Computed values

Sb2Se2Te (R-3m, no. 166), +1% equibiaxial strain in (0001) by PBE+D3(BJ) => a-axis lattice constant 4.150 angstrom, c 28.26 angstrom, mass per unit volume 6.252 g cm⁻³, avg. NN distance rNN 2.890 angstrom, smallest first-neighbour distance of antimony 2.827 angstrom, longest Sb–neighbour distance in the first coordination sphere 3.141 angstrom [experimental value: unstrained Sb2Se2Te (tetradymite type, R-3m): a = 4.105 Å]
LaRhSi3 (I4mm), +1.2% shear strain between [100] and [001] by PET-MAD-S 1.6 (machine-learned potential) (remark: without LO-TO splitting) => highest phonon wavenumber at q = 0 (without LO–TO splitting) 339 cm^-1
Al2GaInO6 (R3, no. 146) by r²SCAN => min. optical phonon freq. at Γ (imag. as negative) 166.2 cm^-1, average electronic part of the relative permittivity 3.675, mean long-wavelength refractive index 1.917, ne − no -0.043
GeSn (P63/mmc, no. 194) by r²SCAN (remark: doubtful: it includes the strain energy of another functional's geometry) => heat of formation 0.29 eV atom⁻¹
O8TaTiV2 (Cm, no. 8), -3% equibiaxial strain in (001) by PBEsol => longest O–neighbour distance in the first coordination sphere 2.323 angstrom, strain component in the direction normal to (001) 2.791 %
InSc2 (P63/mmc, no. 194) by SCAN => density of states within about 0.2 eV of the Fermi energy 1.265 states/eV per atom
MnNiO6Y2 (P-6m2, no. 187) by PBEsol (remark: doubtful) => density of states within about 0.2 eV of the Fermi energy 0.245 states/eV per atom, spin polarization ratio near the Fermi energy 26.94 %
C2O8SiSn (Immm, no. 71) by PBE (remark: doubtful: it includes the strain energy of another functional's geometry) => heat of formation -0.78 eV atom⁻¹
SSeW (P-3m1, no. 164), +3% equibiaxial strain in (0001) by PBE+D3(BJ) => εs 12.9
24R-CSi, +1.5% uniaxial deformation along [11-20], cell otherwise fixed by GFN1-xTB (tight binding) => CBM effective mass 0.59 mₑ [experimental value: unstrained CSi (alpha, wurtzite, P63mc): electron mass 0.6 m_e (300 K)]
MgO2Zn (R3m, no. 160), +1.2% equibiaxial strain in (0001) by PBEsol => average volume per atom 12.0 Å3/atom
Be2CdN2 (P-3m1, no. 164) by LDA (remark: doubtful: it includes the strain energy of another functional's geometry) => heat of formation -0.67 eV atom⁻¹
AgBr4CuRb (P42/mmc, no. 131), (100) biaxial strain, ε∥ = +2%, ε⊥ = 0 by PBEsol => density of states within about 0.4 eV of the Fermi energy 0.212 states/eV per atom, energy relative to the unstrained structure 3.592 meV atom⁻¹, direction-averaged in-plane stress σip (positive for tension) 0.771 GPa
MoTe2 (P21/m) by LAK => density of states within about 0.4 eV of the Fermi energy 0.264 states/eV per atom
CuInS2 (Pmn21, no. 31) by PBE => min. optical phonon freq. at Γ (imag. as negative) 53.76 cm^-1
Ga2Te3 (Cc, no. 9) by LDA => mean first-shell distance ⟨R⟩ for the Te site 2.622 angstrom
Cu3MgO4 (I4mm, no. 107) by rev-vdW-DF2 => mass per unit volume 4.782 g cm⁻³, avg. NN distance rNN 1.949 angstrom, a-axis lattice constant 5.455 angstrom, c 6.512 angstrom, average of the 4 shortest interatomic distances from the Cu site 1.943 angstrom
CdHgSSe (P3m1), -0.8% uniaxial strain along [0001] by PBEsol => average volume per atom 26.8 Å3/atom
HfO6Pb2Sn (I4mm, no. 107) by SevenNet-0 (machine-learned potential) => average volume per atom 14.3 Å3/atom
CsLiNbO6Ta (R3m, no. 160) by PBEsol => heat of formation -2.53 eV atom⁻¹
Cs4O6TeW (P3, no. 143) by PET-OMAD-S (machine-learned potential) (remark: without LO-TO splitting) => highest phonon wavenumber at q = 0 (without LO–TO splitting) 883 cm^-1
CoFeNi2 (Cmmm, no. 65) by EAM (force field) => min. optical phonon freq. at Γ (imag. as negative) 112.2 cm^-1
Co7GeSi (P3m1, no. 156) by PET-OMat-S (machine-learned potential) => average volume per atom 11.1 Å3/atom
In3GaSbAs3 (Pm), -2.25% biaxial strain in the (001) plane, other dimensions held by PBE => energy relative to the unstrained structure 11.13 meV atom⁻¹, direction-averaged in-plane stress σip (positive for tension) -2.768 GPa